Computed values

- DyPS4 [No. 142], Va_S, site 32g at 0.09 0.11 0.0: DD-RSH-CAM (remark: further charges may be stable; 4f levels left out) transition level above valence band (+2/+1) 1.04 eV, transition level below conduction band (+2/+1) 2.67 eV, transition level above valence band (+1/0) 1.37 eV, transition level below conduction band (+1/0) 2.34 eV
- h-boron nitride, Va_B–H_i: HSE06 transition level above valence band (0/-1) 1.70 eV, transition level below conduction band (0/-1) 3.85 eV, transition level above valence band (-1/-2) 3.64 eV, transition level below conduction band (-1/-2) 1.91 eV